Simulation summary

Task: estimate the DFT-PBE result for Ga substituting for Pt in Pt in Fm-3m (1 in 27) (remark: doubtful).
Answer: density of states within about 0.4 eV of the Fermi level 1.359 states/eV per atom

Task: estimate the PET-OMat-S (machine-learned potential) result for a $\mathrm{V_{B}}^{×}$ center in a sheet of BN (32-atom cell, N-rich growth conditions).
Answer: defect formation energy 7.4 eV